Calculated properties

1. InAl2As3 (Cmc2_1, no. 36): r2SCAN polycrystalline P-wave velocity 5.211 km/s, S-wave velocity of the polycrystalline material 2.933 km/s, Debye temperature (elastic) 334.3 K
2. (010)-oriented AlGaBAs3 surface (Cm, no. 8), thickness t = 5.6 Å: WC electron affinity 4.87 eV
3. L12 Ni3Mn, Mn-site Au (Au_Mn), on 1 of 8 sublattice sites: r2SCAN D(E) averaged from about 0.4 eV below to about 0.4 eV above EF 0.731 states/eV per atom, electron spin polarization in an energy window around EF -40.82 %, total magnetization of the cell 41.01 Bohr magnetons, largest atomic spin magnetic moment 3.662 Bohr magnetons
4. In6Au3Ba3Si2Ge (Fmm2, no. 42): WC (remark: doubtful: it includes the strain energy of another functional's geometry) enthalpy of mixing ΔH_mix from the I4mm end members BaAuIn2Ge and BaAuIn2Si 0.090 meV per atom